DFT results

| Formula | Symmetry | System | Functional | Result |
|---|---|---|---|---|
| SrCaPdNiAs4 | P1 | +1% uniaxial strain along [100], other dimensions held | r²SCAN | mean NN distance 2.617 angstrom; shortest Ca–neighbor distance in the first coordination shell 3.128 angstrom; longest Ca bond length in the first coordination shell 3.487 angstrom |
| C6H3Cl3 | C2/c | -2.4% biaxial strain in the (001) plane, other dimensions held | HSE06+D3 | mean NN distance 1.314 angstrom; shortest H–neighbor distance in the first coordination shell 1.081 angstrom; longest H bond length in the first coordination shell 1.081 angstrom |
| Cu<sub>3</sub>In<sub>2</sub> | P-3m1 | lattice fixed to that of Ni<sub>3</sub>In<sub>2</sub> | r²SCAN | mean NN distance 2.510 angstrom; d<sub>avg</sub> (Cu site to first-shell neighbours) 2.597 angstrom |
| SrBPO<sub>5</sub> | P3<sub>2</sub>21 | lattice fixed to that of BaBPO<sub>5</sub> | r²SCAN | mean NN distance 1.642 angstrom; average Sr-site bond length (10 nearest neighbors) 2.833 angstrom |
| niccolite (NiAs) | - | +3% (10-10) biaxial strain, out-of-plane dimension fixed | r²SCAN | mean NN distance 2.465 angstrom; shortest As–neighbor distance in the first coordination shell 2.465 angstrom; longest As bond length in the first coordination shell 2.478 angstrom |
| Sr<sub>3</sub>HfTiO<sub>7</sub> | I4mm | +2.25% (110) biaxial strain, out-of-plane dimension fixed | r²SCAN | mean NN distance 2.169 angstrom; shortest Ti–neighbor distance in the first coordination shell 1.937 angstrom; longest Ti bond length in the first coordination shell 2.032 angstrom |
| AlB2-type TaB<sub>2</sub> | - | sheared by +1.2% between the [0001] and [11-20] axes | r²SCAN | mean NN distance 1.998 angstrom; shortest Ta–neighbor distance in the first coordination shell 2.422 angstrom; longest Ta bond length in the first coordination shell 2.447 angstrom |
| ScGaAl2O6 | P-3m1 | +3% uniaxial strain along [0001], other dimensions held | r²SCAN | mean NN distance 1.925 angstrom; shortest O–neighbor distance in the first coordination shell 1.813 angstrom; longest O bond length in the first coordination shell 2.120 angstrom |
| Co<sub>2</sub>Pt | Cmcm | collinear uudd ordering | GGA-PBEsol | mean NN distance 2.519 angstrom |
| Mn<sub>2</sub>Li<sub>5</sub>Ga | Pbam | lattice fixed to that of Mn<sub>2</sub>Ag<sub>5</sub>Ga | GGA-PBEsol | mean NN distance 2.658 angstrom; average Li-site bond length (12 nearest neighbors) 2.847 angstrom |
| BaZnO<sub>2</sub> | P3<sub>1</sub>21 | uniaxial [0001] strain of +2%, laterally clamped | HSE | mean NN distance 2.124 angstrom; shortest Zn–neighbor distance in the first coordination shell 1.945 angstrom; longest Zn bond length in the first coordination shell 2.043 angstrom |
| NbCo<sub>2</sub>Ir | Fm-3m | lattice fixed to that of NbCo<sub>2</sub>Al | r²SCAN | mean NN distance 2.568 angstrom; average Ir-site bond length (8 nearest neighbors) 2.568 angstrom |
| ordered InSbS<sub>1.5</sub>Te<sub>1.5</sub> | P2/m | lattice fixed to that of Bi<sub>2</sub>Sb<sub>2</sub>S<sub>3</sub>Te<sub>3</sub> | r2SCAN+D3(BJ) | mean NN distance 2.740 angstrom; average In-site bond length (6 nearest neighbors) 2.868 angstrom |
| V<sub>2</sub>GaS<sub>4</sub> | I4<sub>1</sub>/amd | uniaxial [110] strain of +2%, laterally clamped | GGA-PBEsol | mean NN distance 2.333 angstrom; shortest V–neighbor distance in the first coordination shell 2.417 angstrom; longest V bond length in the first coordination shell 2.429 angstrom |
| KGeVCl6 | C2 | spins 90° spiral | GGA-PBEsol | mean NN distance 2.475 angstrom |
| C<sub>2</sub>H<sub>6</sub>Cl<sub>5</sub>TaTe | Cmc2<sub>1</sub> | sheared by +3.6% between the [010] and [001] axes | HSE06+D3 | mean NN distance 1.647 angstrom; shortest Te–neighbor distance in the first coordination shell 2.120 angstrom; longest Te bond length in the first coordination shell 2.121 angstrom |